DFT results

Q: What does GGA-PBEsol give for Co2VSi6 (P-3m1) (remark: doubtful: it includes the strain energy of another functional's geometry)?
A: The formation energy from the elements is -0.38 eV/atom.

Q: What does DFT-LDA give for a sheet of PbO?
A: The EA is 2.75 eV.

Task: estimate the PBEsol0 result for cubic perovskite PbTiO₃ (relaxed from Pm-3m).
Answer: computed VBM–CBM gap 3.38 eV

Q: What does GGA-PBEsol give for Co8GeSi7 (R3) (+3.6% shear strain between [0001] and [1-100])?
A: The E(ε) − E(0) is 5.175 meV atom⁻¹ and the shear component of the stress tensor is 4.291 GPa.